{"formula": "KPbBr3 (potassium lead tribromide)", "sg": "Amm2", "xc": "PET-MAD-S 1.6 (machine-learned potential)", "formation energy [eV atom⁻¹]": -1.54}